Formula	Symmetry	Method	Result
BaZnSn	P63/mmc, No. 194	r2SCAN	ε2^inter(3 eV) 14; ε2^inter(5 eV) 6.9
La4AuAl12	Im-3m, No. 229	r2SCAN	ε2^inter(3 eV) 16; ε2^inter(5 eV) 7.6
YRu4P3	P4/mmm	r2SCAN	ε2^inter(3 eV) 12; ε2^inter(5 eV) 8.8
LaCu2Ga3	P6/mmm, No. 191	r2SCAN	ε2^inter(3 eV) 15; ε2^inter(5 eV) 9.3
BaPd2Sb2	I4/mmm	r2SCAN+rVV10	ε2^inter(3 eV) 6.3; ε2^inter(5 eV) 7.0
Ti2Ni2Pd	P4/mbm, No. 127	r2SCAN	ε2^inter(3 eV) 24; ε2^inter(5 eV) 8.8
Ac4IrBr5	Immm, No. 71	r2SCAN+rVV10	ε2^inter(3 eV) 3.6; ε2^inter(5 eV) 4.3
ZrCrAl6	P4/mmm, No. 123	r2SCAN	ε2^inter(3 eV) 24; ε2^inter(5 eV) 13
Sc3Pd12In	P4/mmm, No. 123	r2SCAN	ε2^inter(3 eV) 13; ε2^inter(5 eV) 6.9
CoPtCu	P4/nmm	r2SCAN	ε2^inter(3 eV) 11; ε2^inter(5 eV) 5.1
Hf2CTe	R3m, No. 160	r2SCAN	ε2^inter(0.5 eV) 6.6; ε2^inter(0.75 eV) 30; ε2^inter(1 eV) 27; ε2^inter(1.25 eV) 26; ε2^inter(1.5 eV) 20; ε2^inter(2 eV) 14
L12 TiCo3	-	r2SCAN	ε2^inter(0.5 eV) 8.7; ε2^inter(0.75 eV) 29; ε2^inter(1 eV) 29; ε2^inter(1.25 eV) 26; ε2^inter(1.5 eV) 35; ε2^inter(2 eV) 45
La4PdAu3	Pmm2	r2SCAN	ε2^inter(0.5 eV) 63; ε2^inter(0.75 eV) 41; ε2^inter(1 eV) 29; ε2^inter(1.25 eV) 24; ε2^inter(1.5 eV) 19; ε2^inter(2 eV) 11
Ca3Ag4Bi4	Immm, No. 71	r2SCAN+rVV10	ε2^inter(0.5 eV) 13; ε2^inter(0.75 eV) 7.9; ε2^inter(1 eV) 9.0; ε2^inter(1.25 eV) 12; ε2^inter(1.5 eV) 13; ε2^inter(2 eV) 18
Co3Ni	Pmm2, No. 25	r2SCAN	ε2^inter(0.5 eV) 35; ε2^inter(0.75 eV) 31; ε2^inter(1 eV) 29; ε2^inter(1.25 eV) 35; ε2^inter(1.5 eV) 39; ε2^inter(2 eV) 34
Ti10BSb6	P-31m, No. 162	r2SCAN	ε2^inter(0.5 eV) 61; ε2^inter(0.75 eV) 44; ε2^inter(1 eV) 34; ε2^inter(1.25 eV) 28; ε2^inter(1.5 eV) 22; ε2^inter(2 eV) 18
Pt2AgAu	C2/m, No. 12	r2SCAN	ε2^inter(3 eV) 9.6; ε2^inter(5 eV) 5.8
Mg3RhCu	Cmcm, No. 63	r2SCAN	ε2^inter(3 eV) 10; ε2^inter(5 eV) 3.7
Sr2Au3Zn	Fmmm	r2SCAN	ε2^inter(0.5 eV) 34; ε2^inter(0.75 eV) 14; ε2^inter(1 eV) 8.1; ε2^inter(1.25 eV) 6.6; ε2^inter(1.5 eV) 13; ε2^inter(2 eV) 12
Sc2AgIn5	Pbam, No. 55	r2SCAN	ε2^inter(0.5 eV) 54; ε2^inter(0.75 eV) 36; ε2^inter(1 eV) 36; ε2^inter(1.25 eV) 40; ε2^inter(1.5 eV) 42; ε2^inter(2 eV) 29
YPt2Al9	I41/amd	r2SCAN	ε2^inter(0.5 eV) 96; ε2^inter(0.75 eV) 89; ε2^inter(1 eV) 59; ε2^inter(1.25 eV) 48; ε2^inter(1.5 eV) 41; ε2^inter(2 eV) 31
ScRhSn4	I4/mcm, No. 140	r2SCAN	ε2^inter(3 eV) 17; ε2^inter(5 eV) 8.2
NbCoZn	P-62m, No. 189	r2SCAN	ε2^inter(3 eV) 24; ε2^inter(5 eV) 7.5
Ta4SiC2As	P-6m2, No. 187	r2SCAN	ε2^inter(0.5 eV) 43; ε2^inter(0.75 eV) 27; ε2^inter(1 eV) 34; ε2^inter(1.25 eV) 34; ε2^inter(1.5 eV) 31; ε2^inter(2 eV) 27
Li2Ti2Ir2GaSi	P-4m2, No. 115	r2SCAN	ε2^inter(3 eV) 15; ε2^inter(5 eV) 19
Ni3Zn7	C2/m, No. 12	r2SCAN	ε2^inter(3 eV) 23; ε2^inter(5 eV) 9.1
Au2Zn2Ga	Pmmn	r2SCAN	ε2^inter(0.5 eV) 88; ε2^inter(0.75 eV) 54; ε2^inter(1 eV) 41; ε2^inter(1.25 eV) 25; ε2^inter(1.5 eV) 17; ε2^inter(2 eV) 9.8
CaMgZn	P-62m, No. 189	r2SCAN	ε2^inter(3 eV) 4.8; ε2^inter(5 eV) 3.0
SrMg4AgIn2	R-3m, No. 166	r2SCAN	ε2^inter(0.5 eV) 37; ε2^inter(0.75 eV) 52; ε2^inter(1 eV) 42; ε2^inter(1.25 eV) 39; ε2^inter(1.5 eV) 46; ε2^inter(2 eV) 34
La2PtO4	I4/mmm, No. 139	r2SCAN	ε2^inter(3 eV) 1.4; ε2^inter(5 eV) 4.2
Hf3CoAl3Si2	P-62m	r2SCAN	ε2^inter(0.5 eV) 52; ε2^inter(0.75 eV) 29; ε2^inter(1 eV) 27; ε2^inter(1.25 eV) 25; ε2^inter(1.5 eV) 24; ε2^inter(2 eV) 25
EuNi2Cu3	P6/mmm, No. 191	r2SCAN	ε2^inter(0.5 eV) 79; ε2^inter(0.75 eV) 62; ε2^inter(1 eV) 41; ε2^inter(1.25 eV) 27; ε2^inter(1.5 eV) 23; ε2^inter(2 eV) 16